First-principles data

Q: What does HSE06 give for Cu2ZrHf (P4mm)?
A: The volume is 17 Å³/atom.

Q: What does HSE06 give for IrW2Ta2 (I4/mmm)?
A: The density of states within about 0.2 eV of the Fermi level is 0.619 states/eV per atom.

Task: estimate the MACE-MPA-0 (machine-learned potential) result for ZnCuPtSc (F-43m).
Answer: elastic constant C44 53.67 GPa and Poisson's ratio (Hill average) 0.427

Task: estimate the GGA-PBEsol result for AuBa2As (R3m).
Answer: formation energy -0.8 eV/atom

Task: estimate the r2SCAN+D3(BJ) result for ZnSc2O4 (R3m).
Answer: hole mass (harmonic mean over directions) 1.121 m_e

Task: estimate the GGA-PBEsol result for Sc3SeP2 (Immm) (remark: without LO-TO splitting).
Answer: highest zone-center phonon frequency 341 cm-1

Task: estimate the HSE06 result for Zn5V (P2/m) (in the unit cell of ZrZn5).
Answer: density of states within about 0.2 eV of the Fermi level 0.304 states/eV per atom

Task: estimate the N12 result for SC16 gallium arsenide.
Answer: formation energy -0.2 eV/atom
Experimentally, GaAs (F-43m) has a formation enthalpy of -71 kJ/mol (298 K).

Task: estimate the OFR2 result for HfGe (Pnma).
Answer: formation energy -0.7 eV/atom

Q: What does r²SCAN give for strontium zinc oxide (R-3m) ((10-10)-plane biaxial strain: +1%)?
A: The energy relative to the unstrained cell is 1.645 meV/atom and the mean in-plane stress, positive in tension is 1.400 GPa.

Task: estimate the SevenNet-0 (machine-learned potential) result for Ga4NP2As (Cm) (-1.2% biaxial strain in the (001) plane).
Answer: lowest optical phonon at the zone centre (negative if imaginary) 69.67 cm⁻¹

Q: What does GGA-PBEsol give for Hf2Ga2O7 (C2/m)?
A: The static dielectric constant is 21.